Simulation summary

| formula | case | functional | remark | result |
|---|---|---|---|---|
| Si(111):H with one H per top Si | etch step (*Si)3SiH + HCl(g) → (*Si)3SiCl + H2(g) (HCl replacing H), in-plane supercell area: 1.15 nm2 | transition-state theory on ωB97M-V//r²SCAN+rVV10 with a CCSD(T) cluster correction | r2SCAN+rVV10 missed its lab check on barriers | log10 of the rate of crossing the barrier in s⁻¹ (from the gas at 1 Torr, per free site, 25 °C) -22.2; log10 of the rate of crossing the barrier in s⁻¹ (from the gas at 1 Torr, per free site, 250 °C) -11.3; log10 of the rate of crossing the barrier in s⁻¹ (from the gas at 1 Torr, per free site, 600 °C) -5.4; log10 of the rate constant of crossing the barrier in s⁻¹ (from the adsorbed state, 25 °C) -15.0 |
| α-cristobalite SiO2(101) with single silanols (one OH per surface Si) at 4.9 per nm² | reaction O-SiMe2(NMe2)* + O3 → O-SiMe2(NMeCH2-OOOH)* (oxidant's insertion; following O-H* + SiMe2(NMe2)2 → O-SiMe2(NMe2)* + HNMe2; the grafted Si is bonded to one O of the surface), 1.63 nm² simulation cell | transition-state theory on HSE06-D3(BJ)//r²SCAN+rVV10 | not checked against measurements; a lower path may exist; one determinant describes ozone poorly | log10 of the rate of crossing the barrier in s⁻¹ (from the gas at 1 Torr, per free site, 100 °C) 2.2; log10 of the rate of crossing the barrier in s⁻¹ (from the gas at 1 Torr, per free site, 200 °C) 2.1; log10 of the rate of crossing the barrier in s⁻¹ (from the gas at 1 Torr, per free site, 300 °C) 2.0; log10 of the rate of crossing the barrier in s⁻¹ (from the gas at 1 Torr, per free site, 400 °C) 2.0 |